Calculated properties

HfFe$_{2}$Al (space group P4/mmm), neutral Hf antisite on the Al site, supercell of 32 atoms; DFT-PBEsol (remark: doubtful: two programs disagree under PBEsol); net magnetic moment of the simulation cell (spin only) 3.959 μB
GaAl3As3Sb (space group P3m1), neutral As vacancy (next to 3 Al and 1 Ga), 32-atom cell; r2SCAN+D4 (remark: doubtful: the moment doesn't fit the electron count, so bands are partly filled on this k-mesh); net magnetic moment of the simulation cell (spin only) 0.889 μB; largest on-site spin moment 0.095 μB
chromium triiodide (CrI$_{3}$) (space group P$\bar{3}$1m), neutral I vacancy, supercell of 24 atoms; optB88-vdW; net magnetic moment of the simulation cell (spin only) 19 μB; largest on-site spin moment 3.399 μB
D022 VPd3 (space group I4/mmm), Ti substituting for V, 1 in 8; DFT (r2SCAN) (remark: doubtful); net magnetic moment of the simulation cell (spin only) 8.256 μB
sodium orthotitanate (Na$_{4}$TiO$_{4}$) (space group P$\bar{1}$), neutral Na vacancy (site 1 of 4), supercell of 36 atoms; DFT (r2SCAN); net magnetic moment of the simulation cell (spin only) 1 μB; largest on-site spin moment 0.279 μB
NaBi$_{2}$TaO$_{6}$ (space group R3), W-for-Ta substitution, 1 out of 4; AM05; net magnetic moment of the simulation cell (spin only) 0.999 μB; largest on-site spin moment 0.604 μB
MgLaNO (space group Pmc2$_{1}$), Au-for-Mg substitution, 1 out of 8; DFT (r2SCAN); net magnetic moment of the simulation cell (spin only) 0.998 μB; largest on-site spin moment 0.146 μB
BeH$_{2}$O$_{2}$ (space group P2$_{1}$2$_{1}$2$_{1}$), Au-for-Be substitution, 1 out of 8; DFT-PBEsol; net magnetic moment of the simulation cell (spin only) 1 μB; largest on-site spin moment 0.350 μB
RbNaMg2Bi2 (space group P4mm), neutral Mg vacancy, 24-atom cell; DFT (r2SCAN) (remark: doubtful: the moment doesn't fit the electron count, so bands are partly filled on this k-mesh); net magnetic moment of the simulation cell (spin only) 0.667 μB; largest on-site spin moment 0.149 μB
CaB2N3H13 (space group P21/c), C substituting for N (site 3 of 3), 1 in 12; DFT (LDA); net magnetic moment of the simulation cell (spin only) 1 μB; largest on-site spin moment 0.901 μB
WAlO4 (space group C2/m), Co substituting for Al, 25% Co; DFT (r2SCAN) (remark: doubtful: the moment doesn't fit the electron count, so bands are partly filled on this k-mesh); net magnetic moment of the simulation cell (spin only) 2.5 μB; largest on-site spin moment 2.413 μB
LiYS$_{2}$ (space group I4$_{1}$/amd), neutral Y antisite on the Li site, supercell of 32 atoms; DFT (r2SCAN) (remark: doubtful: the moment doesn't fit the electron count, so bands are partly filled on this k-mesh); net magnetic moment of the simulation cell (spin only) 1.037 μB; largest on-site spin moment 0.111 μB
MgHgZnS$_{3}$ (space group C2), Au-for-Hg substitution, 1 out of 5; DFT (r2SCAN); net magnetic moment of the simulation cell (spin only) 1 μB; largest on-site spin moment 0.285 μB
SiC$_{2}$N$_{4}$ (space group Pn$\bar{3}$m), Co-for-C substitution, 1 out of 16; DFT (LDA); net magnetic moment of the simulation cell (spin only) 1 μB; largest on-site spin moment 1.106 μB
tantalum pentoxide (Ta$_{2}$O$_{5}$) (space group Pmmn), In-for-Ta substitution, 12.5% In-doped; MGGAC (remark: doubtful); net magnetic moment of the simulation cell (spin only) 1.92 μB
MnPtNi2N (space group P4/mmm), Cr substituting for Mn, 1 in 8; hybrid DFT (HSE06) (remark: doubtful); net magnetic moment of the simulation cell (spin only) 12.52 μB
2H-ScCuO$_{2}$ (space group P6$_{3}$/mmc), Sr-for-Sc substitution, 1 out of 8; r2SCAN+D3(BJ); net magnetic moment of the simulation cell (spin only) 1 μB; largest on-site spin moment 0.124 μB
NaH$_{4}$O$_{2}$I (space group P$\bar{1}$), Se-for-I substitution, 1 out of 6; PBEsol+D3; net magnetic moment of the simulation cell (spin only) 1 μB; largest on-site spin moment 0.604 μB
KNaPtTe$_{2}$ (space group Cmc2$_{1}$), Br-for-Te substitution (7-fold site), 1 out of 12; DFT-PBEsol; net magnetic moment of the simulation cell (spin only) 0.995 μB; largest on-site spin moment 0.164 μB
SrSnO3 (space group Imma), P substituting for O (4-fold site), 16.7% P; DFT (LDA); net magnetic moment of the simulation cell (spin only) 0.935 μB; largest on-site spin moment 0.266 μB
Rb2TeN2 (space group C2/c), C substituting for N, 1 in 12; SOGGA; net magnetic moment of the simulation cell (spin only) 1 μB; largest on-site spin moment 0.084 μB
Hf2SnS5Se (space group P3m1), P substituting for Se, 1 in 4; mBEEF (remark: doubtful: the moment doesn't fit the electron count, so bands are partly filled on this k-mesh); net magnetic moment of the simulation cell (spin only) 0.750 μB; largest on-site spin moment 0.158 μB
cubic tungsten trioxide, Pt-for-W substitution, 25% Pt-doped; SCAN+rVV10; net magnetic moment of the simulation cell (spin only) 2 μB; largest on-site spin moment 0.555 μB
orthorhombic potassium niobate, Zr-for-Nb substitution, 1 out of 8; r2SCAN+D3(BJ)-ATM (remark: doubtful: the moment doesn't fit the electron count, so bands are partly filled on this k-mesh); net magnetic moment of the simulation cell (spin only) 0.555 μB; largest on-site spin moment 0.044 μB